Calculated properties

* the reaction BF* → B* + F* on Ir(100): harmonic transition-state theory on r²SCAN+rVV10//rev-vdW-DF2 (remark: the same calculation in rev-vdW-DF2 missed its lab check on barriers) log10(k_1/s⁻¹), forward step, T = 200 °C -8.2, log10(k_1/s⁻¹), forward step, T = 300 °C -4.6, log10(k_1/s⁻¹), forward step, T = 400 °C -2.0, log10 of the reverse rate constant in s⁻¹ at 300 °C, per site at unit coverages 5.0
* the reaction H2* → 2 H* on Ru/Si-terminated CsCl-type RuSi(110) precovered with 14.4 H per nm², 0.97 nm² cell: harmonic transition-state theory on rev-vdW-DF2 (remark: this method missed its lab check on clean surfaces' barriers; getting through the layer probably has a higher barrier) log10(k_1/s⁻¹), forward step, T = 200 °C 9.8, log10(k_1/s⁻¹), forward step, T = 300 °C 9.8, log10(k_1/s⁻¹), forward step, T = 400 °C 9.8, log10 of the reverse rate constant in s⁻¹ at 300 °C, per site at unit coverages 12.5, common logarithm of the reaction probability per surface collision from the gas phase at 300 °C, layer blocking not included -1.8
* reaction Ti(N(CH3)2)2Cl2* + SiH3* → Ti(N(CH3)2)2Cl* + SiH3Cl* on Si/Ti-terminated C54-TiSi2(131) (axes a < b < c): harmonic transition-state theory on rev-vdW-DF2 (remark: this method missed its lab check on barriers) log10 of the forward rate coefficient in s⁻¹ per surface site at 200 °C, for unit coverages of the reactants 0.8, log10 of the forward rate coefficient in s⁻¹ per surface site at 300 °C, for unit coverages of the reactants 3.3, log10 of the forward rate coefficient in s⁻¹ per surface site at 400 °C, for unit coverages of the reactants 5.0, log10 of the reverse rate constant in s⁻¹ at 300 °C, per site at unit coverages 3.7
* reaction tmm* → CH2C(CH)CH2* + H* on Al-terminated NiAl(100), tmm: trimethylenemethane: harmonic transition-state theory on RPBE//rev-vdW-DF2 log10(k_1/s⁻¹), forward step, T = 200 °C -2.8, log10(k_1/s⁻¹), forward step, T = 300 °C 0.0, log10(k_1/s⁻¹), forward step, T = 400 °C 2.0, log10 of the reverse rate constant in s⁻¹ at 300 °C, per site at unit coverages -1.6
* CH3CH2OH(ads) → CH2CH2OH(ads) + H(ads) on Rh(111) at a F precoverage of 9.9 nm⁻², periodic surface cell of 1.01 square nanometres: harmonic transition-state theory on r²SCAN+rVV10//rev-vdW-DF2 (remark: the same calculation in rev-vdW-DF2 missed its lab check on clean surfaces' barriers; the slab's lower magnetic state isn't used) log10(k_1/s⁻¹), forward step, T = 200 °C 5.6, log10(k_1/s⁻¹), forward step, T = 300 °C 6.7, log10(k_1/s⁻¹), forward step, T = 400 °C 7.5, log10 of the reverse rate constant in s⁻¹ at 300 °C, per site at unit coverages 10.7
* AlI3* → AlI2* + I* on Cl-precovered Al/Co-terminated CoAl(110) (6.6 Cl/nm²), periodic surface cell of 0.91 square nanometres: harmonic transition-state theory on RPBE//rev-vdW-DF2 (remark: the layer rearranges into a higher form than its reference, and a lower one may exist; the saddle has no imaginary mode on a rigid slab; may be too fast, as any rise to the separated fragments isn't counted; the reactant is unbound in this method, so this means little) log10(k_1/s⁻¹), forward step, T = 200 °C 4.1, log10(k_1/s⁻¹), forward step, T = 300 °C 5.6, log10(k_1/s⁻¹), forward step, T = 400 °C 6.6
* NH3(ads) → NH2(ads) + H(ads) on Mo(321) at a F precoverage of 10.8 nm⁻², periodic surface cell of 1.11 square nanometres: harmonic transition-state theory on r²SCAN+rVV10//rev-vdW-DF2 (remark: the same calculation in rev-vdW-DF2 missed its lab check on clean surfaces' barriers) log10(k_1/s⁻¹), forward step, T = 200 °C 3.1, log10(k_1/s⁻¹), forward step, T = 300 °C 4.7, log10(k_1/s⁻¹), forward step, T = 400 °C 5.8, log10 of the reverse rate constant in s⁻¹ at 300 °C, per site at unit coverages 1.8
* CH2CHCHC* → CHCHCHC* + H* on η2-CuAl(001) (Al/Cu-terminated, axis convention b < c < a): harmonic transition-state theory on RPBE//rev-vdW-DF2 log10(k_1/s⁻¹), forward step, T = 200 °C 2.3, log10(k_1/s⁻¹), forward step, T = 300 °C 4.2, log10(k_1/s⁻¹), forward step, T = 400 °C 5.5, log10 of the reverse rate constant in s⁻¹ at 300 °C, per site at unit coverages 7.3
* reaction Al(C2H5)3* → Al(C2H5)2* + C2H5* on Al-terminated RuAl(100) precovered with 2.5 Me-amd per nm², 1.61 nm² cell, Me-amd: N,N'-dimethylacetamidinate: harmonic transition-state theory on rev-vdW-DF2 (remark: this method missed its lab check on clean surfaces' barriers; the layer rearranges into a higher form than its reference, and a lower one may exist; may be too fast, as any rise to the separated fragments isn't counted) log10(k_1/s⁻¹), forward step, T = 200 °C 3.9, log10(k_1/s⁻¹), forward step, T = 300 °C 5.5, log10(k_1/s⁻¹), forward step, T = 400 °C 6.6, common logarithm of the reaction probability per surface collision from the gas phase at 300 °C, layer blocking not included -7.5
* decomposition of WO2Cl2* to WO2Cl* + Cl* over silicon-terminated tetragonal WSi2(112) with preadsorbed oxygen (12.9 atoms/nm²), periodic surface cell of 1.24 square nanometres: harmonic transition-state theory on optB88-vdW//rev-vdW-DF2 (remark: the same calculation in rev-vdW-DF2 missed its lab check on clean surfaces' barriers; the surface itself rearranges; an adsorbed state may be short-lived; it may split as it lands; may include a further rebuilding of the surface) log10(k_1/s⁻¹), forward step, T = 200 °C 1.6, log10(k_1/s⁻¹), forward step, T = 300 °C 3.4, log10(k_1/s⁻¹), forward step, T = 400 °C 4.7
* cleavage of HCOOH* into CHOH* and O* on the (0001) face of ruthenium predosed with 1.3 chd per square nanometre, 1.59 nm² cell, chd: 1,3-cyclohexadiene: harmonic transition-state theory on rev-vdW-DF2 (remark: this method missed its lab check on clean surfaces' barriers; the search may have missed a lower arrangement of the layer) log10(k_1/s⁻¹), forward step, T = 200 °C 5.5, log10(k_1/s⁻¹), forward step, T = 300 °C 6.7, log10(k_1/s⁻¹), forward step, T = 400 °C 7.5
* Si2H6(a) → SiH3SiH2(a) + H(a) on Si-terminated TaSi2(10-12) predosed to a coverage of 6.5 I atoms/nm², periodic surface cell of 1.53 square nanometres: harmonic transition-state theory on rev-vdW-DF2 (remark: this method missed its lab check on clean surfaces' barriers; the surface itself rearranges; an adsorbed state may be short-lived; the layer rearranges into a higher form than its reference, and a lower one may exist; the search may have missed a lower arrangement of the layer) log10(k_1/s⁻¹), forward step, T = 200 °C -1.7, log10(k_1/s⁻¹), forward step, T = 300 °C 0.4, log10(k_1/s⁻¹), forward step, T = 400 °C 1.8, log10 of the reverse rate constant in s⁻¹ at 300 °C, per site at unit coverages 9.2
* MoBr4(ads) → MoBr3(ads) + Br(ads) on Si-terminated tetragonal MoSi2(112), N(CH3)2-precovered at 4.0 nm⁻², periodic surface cell of 1.24 square nanometres: harmonic transition-state theory on optB88-vdW//rev-vdW-DF2 (remark: the same calculation in rev-vdW-DF2 missed its lab check on clean surfaces' barriers; an adsorbed state may be short-lived; the surface itself rearranges; the layer rearranges into a higher form than its reference, and a lower one may exist; the path may rise further; only an estimate, as no saddle converged; may be too fast, as any rise to the separated fragments isn't counted) log10(k_1/s⁻¹), forward step, T = 200 °C -3.3, log10(k_1/s⁻¹), forward step, T = 300 °C -1.0, log10(k_1/s⁻¹), forward step, T = 400 °C 0.5
* reaction Hacac* → acac* + H* on Al/Cu-terminated θ-CuAl2(101), Hacac: acetylacetone (enol), acac: acetylacetonate: harmonic transition-state theory on rev-vdW-DF2 (remark: this method missed its lab check on barriers) log10(k_1/s⁻¹), forward step, T = 200 °C 11.6, log10(k_1/s⁻¹), forward step, T = 300 °C 12.0, log10(k_1/s⁻¹), forward step, T = 400 °C 12.3, log10 of the reverse rate constant in s⁻¹ at 300 °C, per site at unit coverages 1.9, log10 of the reaction probability per gas-surface collision at 300 °C 0.0
* CCHCHCHO(ads) → CHCHCHC(ads) + O(ads) on the Pt(111) surface: harmonic transition-state theory on r²SCAN+rVV10//rev-vdW-DF2 (remark: the same calculation in rev-vdW-DF2 missed its lab check on barriers) log10(k_1/s⁻¹), forward step, T = 200 °C -4.5, log10(k_1/s⁻¹), forward step, T = 300 °C -1.4, log10(k_1/s⁻¹), forward step, T = 400 °C 0.7, log10 of the reverse rate constant in s⁻¹ at 300 °C, per site at unit coverages 2.1
* SiHCl3* → SiHCl2* + Cl* on Ni/Si-terminated NiSi(111) with 1.9 (EtCp) per nm² already adsorbed, periodic surface cell of 1.54 square nanometres: harmonic transition-state theory on rev-vdW-DF2 (remark: this method missed its lab check on clean surfaces' barriers; the layer rearranges into a higher form than its reference, and a lower one may exist) log10(k_1/s⁻¹), forward step, T = 200 °C 1.2, log10(k_1/s⁻¹), forward step, T = 300 °C 3.1, log10(k_1/s⁻¹), forward step, T = 400 °C 4.5, log10 of the reverse rate constant in s⁻¹ at 300 °C, per site at unit coverages -9.7, common logarithm of the reaction probability per surface collision from the gas phase at 300 °C, layer blocking not included -8.6
* SiH3Cl(a) → SiH3(a) + Cl(a) on Si-terminated Mo3Si(110) predosed to a coverage of 5.9 I atoms/nm², periodic surface cell of 1.35 square nanometres: harmonic transition-state theory on RPBE//rev-vdW-DF2 (remark: the reactant is unbound in this method, so this means little) log10(k_1/s⁻¹), forward step, T = 200 °C -13.9, log10(k_1/s⁻¹), forward step, T = 300 °C -9.7, log10(k_1/s⁻¹), forward step, T = 400 °C -6.8
* reaction Si3H8* → SiH3SiH2* + SiH3* on Si-terminated CoSi2(111) precovered with 3.4 (EtCp) per nm², periodic surface cell of 1.49 square nanometres: harmonic transition-state theory on optB88-vdW//rev-vdW-DF2 (remark: the same calculation in rev-vdW-DF2 missed its lab check on clean surfaces' barriers; the layer has a lower arrangement that the search missed; only an estimate, as no saddle converged) log10(k_1/s⁻¹), forward step, T = 200 °C -18.1, log10(k_1/s⁻¹), forward step, T = 300 °C -12.5, log10(k_1/s⁻¹), forward step, T = 400 °C -8.6, common logarithm of the reaction probability per surface collision from the gas phase at 300 °C, layer blocking not included -23.8